Formula, Symmetry, Case, Functional, Result
Y₄TaN₅, "I4, tetragonal", "(110) surface plane, film 5.3 angstroms in thickness", PET-OMat-S (machine-learned potential), E_surf 1.45 J/m²
LiSr4Fe3O12, Im-3m, "neutral Fe vacancy, 40-atom cell", r²SCAN+rVV10, electronic density of states near the Fermi level (within about 0.4 eV) 0.402 states/eV per atom; spin polarisation near the Fermi level -37.24 %; net spin magnetization integrated over the cell 17.68 Bohr magnetons; max. atomic spin moment ms 2.611 Bohr magnetons
IrCo₂Al₄, "R3̄m, rhombohedral", -, PET-OMat-S (machine-learned potential), V/N 13.7 Å^3/atom
In₄SeS₃, -, freestanding sheet, GGA-PBEsol, ΔEf -0.52 eV per atom